Computed values

LAK on r2SCAN geometries gives an In atom (bonded to 6 O; 3.20 Å from the defect) at interstitial H (charge +1; as a hydroxyl; nearest metals In at 2.5 Å, In at 2.6 Å, Ga at 2.6 Å, Zn at 2.7 Å and In at 2.7 Å) in a-In–Ga–Zn–O with cation ratio In:Ga:Zn = 2:1:3 (remark: such values missed their lab check, which had only other elements; a learned potential made the glass) a quadrupole coupling constant C_Q of ¹¹⁵In of -336 MHz.
LAK on r2SCAN geometries predicts that an In atom (bonded to 6 O at 2.06 to 2.48 Å) in amorphous InGaO_x (In/Ga = 3/1) (non-defective cell, melt-quench realization 5) (remark: such values missed their lab check, which had only other elements; a learned potential made the glass) has a quadrupole coupling constant C_Q of ¹¹⁵In of 307 MHz.